We ran r2SCAN on lead at the hafnium position (site 1 of 3) in Hf5Zr2N7 (I4/mmm) (10% Pb) and found that its a-axis length is 3.238 Å, its lattice constant c is 32.24 Å, its average of the 6 shortest interatomic distances from the doping site is 2.350 Å and its relative change in mean atomic volume is 2.991 %. We ran r2SCAN on Sc5SbTe5 (P-1) and found that its a-axis length is 5.879 Å, its length of lattice vector b is 7.171 Å and its lattice constant c is 8.268 Å. We ran r2SCAN on Mg3Ga (Pm-3m) and found that its a-axis length is 4.314 Å, its density is 2.950 g/cm3, its nearest-neighbor distance averaged over all atoms is 3.051 Å and its minimum distance between any two atoms is 3.051 Å. We ran PBEsol on La2PdCu3Al4 (C222) and found that its a-axis length is 6.047 Å, its length of lattice vector b is 6.060 Å and its lattice constant c is 10.07 Å. We ran r2SCAN on gallium at the tin position in CaIrSn (P31m) (1 in 9) and found that its a-axis length is 7.142 Å, its lattice constant c is 4.301 Å, its average of the 12 shortest interatomic distances from the doping site is 3.055 Å and its relative change in mean atomic volume is -1.221 %. When SrHN (I4mm) is calculated with HSE06, the a-axis length is 3.780 Å, the lattice constant c is 5.996 Å, the density is 3.978 g/cm3, the nearest-neighbor distance averaged over all atoms is 1.496 Å and the minimum distance between any two atoms is 1.029 Å. We ran r2SCAN on TiTaIr2 (P4/mmm) and found that its a-axis length is 2.915 Å and its lattice constant c is 7.214 Å. We ran r2SCAN on germanium at the indium position (site 5 of 5) in In5SnSb3Te (P1) (1 in 15) and found that its a-axis length is 6.585 Å, its length of lattice vector b is 8.048 Å, its lattice constant c is 8.049 Å, its average of the 4 shortest interatomic distances from the doping site is 2.780 Å and its relative change in mean atomic volume is -0.445 %. When MgZn2S3 (Cmc21) is calculated with r2SCAN, the a-axis length is 11.64 Å, the length of lattice vector b is 6.722 Å and the lattice constant c is 6.317 Å. We ran r2SCAN on Sc2Pd2Pb (P4/mbm) and found that its a-axis length is 7.642 Å and its lattice constant c is 3.340 Å. When Zr7TaC4N4 (Pm) is calculated with r2SCAN, the a-axis length is 7.799 Å, the length of lattice vector b is 3.213 Å and the lattice constant c is 7.864 Å. When Cu substituting for Ir in LaIrSiP (P4/nmm) (1 in 8) is calculated with r2SCAN, the a-axis length is 4.160 Å, the lattice constant c is 9.269 Å, the average of the 4 shortest interatomic distances from the doping site is 2.368 Å and the relative change in mean atomic volume is 0.121 %. When germanium at the antimony position in TiCu2Sb (P4/mmm) (1 in 8) is calculated with r2SCAN, the a-axis length is 3.879 Å, the lattice constant c is 4.014 Å, the average of the 12 shortest interatomic distances from the doping site is 2.717 Å and the relative change in mean atomic volume is -1.363 %. We ran r2SCAN on phosphorus at the tellurium position in chalcopyrite AgInTe2 (1 in 16) and found that its a-axis length is 6.481 Å, its lattice constant c is 12.70 Å, its average of the 4 shortest interatomic distances from the doping site is 2.477 Å and its relative change in mean atomic volume is -2.405 %. We ran r2SCAN on antimony at the phosphorus position (site 1 of 8) in ordered In0.375Al0.625P (R3m) (1 in 24) and found that its a-axis length is 3.999 Å, its lattice constant c is 78.70 Å, its average of the 4 shortest interatomic distances from the doping site is 2.667 Å and its relative change in mean atomic volume is 1.411 %. We ran r2SCAN on Hg2Zn5Te7 (Cm) and found that its a-axis length is 14.62 Å, its length of lattice vector b is 4.405 Å, its lattice constant c is 13.27 Å and its angle β between the conventional lattice vectors a and c is 95.86 °. We ran r2SCAN on ZrNH (F-43m) and found that its a-axis length is 5.006 Å. When TiNb2N3 (P-6m2) is calculated with r2SCAN, the a-axis length is 2.959 Å and the lattice constant c is 16.29 Å. We ran r2SCAN on Si substituting for Al in Cu2ZnAlSe4 (I-42m) (1 in 4) and found that its a-axis length is 5.520 Å, its lattice constant c is 11.28 Å, its average of the 4 shortest interatomic distances from the doping site is 2.323 Å and its relative change in mean atomic volume is -0.450 %. We ran r2SCAN+D3(BJ) on rubidium at the barium position in BaSbSe2F (P21/c) (1 in 8) and found that its a-axis length is 14.25 Å, its length of lattice vector b is 6.291 Å, its lattice constant c is 6.202 Å, its average of the 4 shortest interatomic distances from the doping site is 2.813 Å and its relative change in mean atomic volume is 0.494 %. We ran r2SCAN on In substituting for Ga (site 4 of 4) in Ga4Al2P3Sb3 (P3m1) (1 in 12) and found that its a-axis length is 4.120 Å, its lattice constant c is 20.25 Å, its average of the 4 shortest interatomic distances from the doping site is 2.658 Å and its relative change in mean atomic volume is 1.074 %. We ran r2SCAN on phosphorus at the germanium position (next to 3 Si and 1 Sn) in Sn3Ge2Si7 (Pm) (1 in 8) and found that its a-axis length is 7.086 Å, its length of lattice vector b is 4.069 Å, its lattice constant c is 9.859 Å, its average of the 4 shortest interatomic distances from the doping site is 2.428 Å and its relative change in mean atomic volume is -0.345 %. When tungsten at the indium position in rock salt InP (Fm-3m) (12.5% W) is calculated with r2SCAN, the a-axis length is 5.480 Å, the average of the 6 shortest interatomic distances from the doping site is 2.527 Å and the relative change in mean atomic volume is -0.721 %. We ran r2SCAN on vanadium at the hafnium position (site 1 of 3) in Hf3SnO8 (P2) (1 in 6) and found that its a-axis length is 4.815 Å, its length of lattice vector b is 5.701 Å, its lattice constant c is 5.191 Å, its average of the 6 shortest interatomic distances from the doping site is 1.976 Å and its relative change in mean atomic volume is -2.333 %.